First-principles data

Within r²SCAN+D4, a (101)-oriented surface of P₄Se₅ (No. 33) (remark: perhaps lowered by a distortion) is found to have a surface energy of 0.1 J/m2.
Within DFT-r2SCAN, BaP₃ (No. 12) is found to have a formation energy of -0.8 eV atom⁻¹.
Within DFT-r2SCAN, the (101) surface of FePt2Be (P4/mmm) is found to have a workfunction of 4.8 eV.
A (001)-oriented surface of behoite (beryllium hydroxide) was studied in r²SCAN+rVV10, where its surface energy equals 0.9 J/m2.
Within DFT-r2SCAN, a (101̄0)-oriented surface of ZnMgO₂ (No. 156) is found to have a surface energy of 1.3 J/m2.
A (114)-oriented surface of Al₂Au₇Li (No. 139) was studied in DFT-r2SCAN, where its surface energy equals 0.9 J/m2.
CuPtY (No. 62) was studied in the RPA on the bulk modulus (on r²SCAN's orbitals), where its RPA bulk modulus equals 112 GPa.
Within the RPA on the bulk modulus (on r²SCAN's orbitals), wurtzite aluminum nitride is found to have a RPA bulk modulus of 206 GPa. Experimentally, it has a bulk modulus of 202 GPa (wurtzite).
A (111)-oriented surface of Al₂CoFe (No. 123) was studied in DFT-r2SCAN, where its workfunction equals 4.7 eV.
Within G₀W₀@r²SCAN (with r²SCAN's spin-orbit coupling added), tetragonal double perovskite barium yttrium tantalate is found to have a calculated direct bandgap E_g,dir (G0W0 with SOC) of 5.56 eV and a calculated offset of the smallest direct gap above the band gap in G0W0 with SOC of 0.04 eV.
Within DFT-r2SCAN, Ca₄PI₅ (No. 12) is found to have a magnetization M of 0.0 μB/atom.
Within DFT-r2SCAN, TbFe4Al8 (I4/mmm) is found to have a bulk elastic modulus of 119 GPa.
PtZrGe (No. 62) (NSP calculation) was studied in DFT-HSE06, where its calculated bandgap equals 0.0 eV.
Within r²SCAN+rVV10, Sb2TeSe2 (R-3m) is found to have a formation energy of -0.2 eV atom⁻¹.
Within r²SCAN+rVV10, a (010)-oriented surface of AlScTe₃ (No. 40) is found to have an ionization energy of 5.4 eV.
Within r²SCAN+U, inverse spinel Ga₂FeO₄ (No. 74) is found to have a ρ_calc of 5.90 g/cm3 and an energy relative to the most stable decomposition products of 17 meV per atom.